Calculated properties

Task: estimate the rev-vdW-DF2 result for a $\mathrm{Fe_{Mo}}$ center in WMoTe$_{4}$ [P$\bar{6}$m2] (substituted fraction x = 1/4).
Answer: substitution energy 1.5 eV

Task: estimate the DFT (r2SCAN) result for S substituting for As (next to 4 Al) in InGaAl4As6 [P2] (1 in 12).
Answer: substitution energy 0.5 eV

Q: What does DFT (PBEsol) give for a $\mathrm{H_{O}}$ center (next to 3 In and 1 Zn) in CdZnIn$_{4}$O$_{8}$ [I$\bar{4}$m2] (substituted fraction x = 1/16)?
A: The substitution energy is 4.1 eV.

Task: estimate the DFT (PBEsol) result for a $\mathrm{Pt_{Ni}}$ center in Fe$_{2}$Ni [P$\bar{3}$m1] (substituted fraction x = 1/9).
Answer: substitution energy -0.3 eV

Q: What does DFT (r2SCAN) give for Sb substituting for As in Sr4As2O [I4/mmm] (1 in 10)?
A: The substitution energy is 0.2 eV.

Q: What does PET-OMat-S (machine-learned potential) give for a $\mathrm{Bi_{Se}}$ center in 1T-PtSe$_{2}$ (substituted fraction x = 1/18) (remark: doubtful: it includes the strain energy of another functional's geometry)?
A: The substitution energy is 0.1 eV.

Q: What does DFT (LDA) give for a $\mathrm{Sb_{Te}}$ center in zinc-blende ZnTe (substituted fraction x = 1/16) (remark: doubtful)?
A: The substitution energy is 1.4 eV.

Q: What does DFT (PBEsol) give for Rb substituting for Cs in rock-salt CsCl [Fm-3m] (1 in 16)?
A: The substitution energy is 0.1 eV.

Q: What does SevenNet-0 (machine-learned potential) give for F substituting for O (6-fold site) in BaSrTi2O6 [I4mm] (1 in 18)?
A: The substitution energy is -0.6 eV.

Task: estimate the SevenNet-l3i5 (machine-learned potential) result for a $\mathrm{Sn_{Ga}}$ center in LuGaAl$_{2}$O$_{6}$ [R3] (substituted fraction x = 1/4).
Answer: substitution energy 2.3 eV

Task: estimate the DFT (PBE) result for Ti substituting for Nb in Ta2NbC2Si [I4mm] (1 in 5).
Answer: substitution energy -0.6 eV

Q: What does DFT (PBEsol) give for Na substituting for Mg in MgGaAlO4 [Imma] (1 in 4) (remark: doubtful: it includes the strain energy of another functional's geometry)?
A: The substitution energy is 4.8 eV.

Q: What does revPBE give for a $\mathrm{F_{O}}$ center (next to 1 Hf and 1 Zr) in HfZr$_{3}$O$_{8}$ [I$\bar{4}$2m] (substituted fraction x = 1/16) (remark: doubtful: it includes the strain energy of another functional's geometry)?
A: The substitution energy is 0.7 eV.

Task: estimate the DFT (PBE) result for a $\mathrm{Ge_{Al}}$ center (site 2 of 2) in InGa$_{4}$Al$_{2}$Sb$_{7}$ [P1] (substituted fraction x = 1/4) (remark: doubtful).
Answer: substitution energy 0.8 eV

Task: estimate the WC result for a $\mathrm{Sb_{Te}}$ center in CdHgTe$_{2}$ [P$\bar{4}$m2] (substituted fraction x = 1/16) (remark: doubtful: it includes the strain energy of another functional's geometry).
Answer: substitution energy 1.1 eV

Q: What does rev-vdW-DF2 give for a $\mathrm{Te_{S}}$ center in Ta$_{5}$AuS [F$\bar{4}$3m] (substituted fraction x = 1/4) (remark: doubtful: it includes the strain energy of another functional's geometry)?
A: The substitution energy is 3.9 eV.

Q: What does optB86b-vdW give for a $\mathrm{Sc_{Ti}}$ center (site 1 of 2) in Ti$_{4}$Co$_{4}$SbAs$_{3}$ [P$\bar{4}$3m] (substituted fraction x = 1/8) (remark: doubtful: it includes the strain energy of another functional's geometry)?
A: The substitution energy is 0.4 eV.

Q: What does r2SCAN+D3(BJ) give for a $\mathrm{Sb_{S}}$ center in PdPtSTe [R3m] (substituted fraction x = 1/7)?
A: The substitution energy is -0.1 eV.

Task: estimate the DFT (PBEsol) result for Au substituting for Hg in Mg2HgSeTe2 [I-4m2] (1 in 5).
Answer: substitution energy 1.0 eV

Q: What does DFT (PBE) give for a $\mathrm{Ge_{Si}}$ center (6-fold site) in NbReSi [P31m] (substituted fraction x = 1/9)?
A: The substitution energy is 1.0 eV.

Q: What does MACE-MPA-0 (machine-learned potential) give for Cl substituting for O (site 1 of 6) in MgZn5O6 [P3m1] (1 in 24)?
A: The substitution energy is 3.1 eV.

Task: estimate the optB88-vdW result for a $\mathrm{W_{Mo}}$ center in MoNbSe$_{4}$ [P$\bar{6}$m2] (substituted fraction x = 1/4) (remark: doubtful: it includes the strain energy of another functional's geometry).
Answer: substitution energy 0.3 eV

Task: estimate the DFT (PBEsol) result for a $\mathrm{Nb_{W}}$ center in WMoN$_{2}$ [P$\bar{3}$m1] (substituted fraction x = 1/9).
Answer: substitution energy -1.6 eV

Task: estimate the RPBE result for a $\mathrm{Al_{Ge}}$ center (site 2 of 9) in Si$_{3}$Ge$_{9}$N$_{16}$ [P1] (substituted fraction x = 1/9) (remark: doubtful: it includes the strain energy of another functional's geometry).
Answer: substitution energy -0.9 eV